First-principles data

Within PBEsol, a carbon substitutional on oxygen (site 1 of 2) in KSrNb$_2$O$_6$ (Cmmm, #65) (1 in 18) is found to have an energy of substitution of 6.6 eV.
Sc substituting for La in La2RuPt3P4 (P-4m2) (1 in 8) was studied in r²SCAN+SOC, where its energy of substitution equals 1.5 eV.
Within r2SCAN, a silver substitutional on nickel in Ti$_2$Pt$_2$NiCuAl$_2$ (P$\bar{4}$m2, #115) (1 in 4) is found to have an energy of substitution of 1.0 eV.
A zinc substitutional on germanium in YbFe$_2$Ge$_2$ (I4/mmm, #139) (1 in 10) was studied in r2SCAN, where its energy of substitution equals 1.0 eV.
A tungsten substitutional on molybdenum (site 3 of 4) in TaMo$_3$ (P$\bar{1}$, #2) (1 in 24) was studied in HSE06 (remark: doubtful: it includes the strain energy of another functional's geometry), where its energy of substitution equals 0.1 eV.
Within MACE-MPA-0 (machine-learned potential), a calcium substitutional on europium in EuNiSi$_2$ (Cmcm, #63) (1 in 8) (remark: not the ground state) is found to have an energy of substitution of 0.3 eV.
A potassium substitutional on barium (12-fold site) in Ba$_8$Sr$_6$Ir (R$\bar{3}$, #148) (1 in 16) was studied in PBEsol, where its energy of substitution equals 0.2 eV.
An indium substitutional on palladium (8-fold site) in Sr$_2$CaPd$_3$Sb$_4$ (C222, #21) (1 in 9) was studied in r2SCAN, where its energy of substitution equals 0.1 eV.
Within r²SCAN+rVV10, Ge substituting for Al in AlVO4 (F-43m) (1 in 8) (remark: doubtful: it includes the strain energy of another functional's geometry) is found to have an energy of substitution of 5.3 eV.
An aluminum substitutional on zinc (site 2 of 3) in Zn$_3$S$_2$Se (P2$_1$, #4) (1 in 12) was studied in r2SCAN, where its energy of substitution equals 1.4 eV.
A zinc substitutional on aluminum (site 1 of 2) in In$_2$GaAl$_3$Sb$_6$ (Pmm2, #25) (1 in 6) was studied in r2SCAN, where its energy of substitution equals 0.6 eV.
Within r2SCAN, Zr substituting for W (12-fold site) in W (Pm-3n) (1 in 32) is found to have an energy of substitution of 1.3 eV.
W substituting for Mo (next to 6 Mo and 2 Ta) in TaMo8 (I4/mmm) (1 in 24) was studied in r²SCAN+SOC, where its energy of substitution equals 0.1 eV.
A germanium substitutional on antimony (site 2 of 4) in ordered Sb$_2$Se$_{0.5}$Te$_{2.5}$ (R3m, #160) (1 in 16) was studied in MACE-MPA-0+D3(BJ) (machine-learned potential), where its energy of substitution equals 0.1 eV.
Within rMS-RPBEl, an antimony substitutional on tin (next to 2 Ge, 1 Si and 1 Sn) in Sn$_3$Ge$_4$Si$_5$ (Cm, #8) (1 in 6) (remark: doubtful: it includes the strain energy of another functional's geometry) is found to have an energy of substitution of 0.6 eV.
Within r²SCAN+D3(BJ), a phosphorus substitutional on sulfur in TiPtSTe$_3$ (P3m1, #156) (1 in 4) is found to have an energy of substitution of 1.3 eV.